First-principles data

| formula | system | functional | remark | calculated mean energy of the third-lowest majority-spin impurity band in the gap above the valence band edge [eV] | calculated bottom of the third-lowest majority-spin impurity band in the gap (above the valence band edge) [eV] | calculated top of the third-lowest majority-spin impurity band in the gap (above the valence band edge) [eV] | degree of filling of the third-lowest majority-spin impurity band in the band gap [%] | share on Mo of the third-lowest majority-spin impurity band in the gap [%] | share on Mo's neighbors of the third-lowest majority-spin impurity band in the gap [%] |
|---|---|---|---|---|---|---|---|---|---|
| Mo_Ge-doped rutile-type GeO2 (P42/mnm) at 4.17% Ge-site occupancy (1.5×10^21 cm^-3) | periodic charge-neutral doping, pristine r2SCAN lattice constants, SOC not included | LAK on r2SCAN geometries | not checked against measurements | 2.83 | 2.81 | 2.85 | 0.0 | 77 | 19 |